PBEsol on HSE06 geometries predicts that Cr on Al's site in alpha-Al2O3 (R-3c) (charge -2, spin 5/2, about C3 symmetry, nucleus: Al with 6 O at 1.78 to 2.00 Å, 3.85 Å from the atom with the most spin, mean of 3 alike) (remark: the isotropic part lacks core polarization) has an isotropic ²⁷Al HFCC of 2.27 MHz and a ²⁷Al dipolar hyperfine coupling b (A∥ = a_iso + 2b) of 0.33 MHz.
DD-PBE0 on HSE06 geometries predicts that a pair made of yttrium replacing aluminum and a missing nitrogen atom (YAl–VN) in aluminium nitride (charge -2, spin 1/2, about Cs symmetry, nucleus: Al with 3 N at 1.93 to 1.98 Å, 2.8 Å from the atom with the most spin) (remark: the isotropic part lacks core polarization) has an isotropic ²⁷Al HFCC of -58.9 MHz and a ²⁷Al dipolar hyperfine coupling b (A∥ = a_iso + 2b) of -3.80 MHz.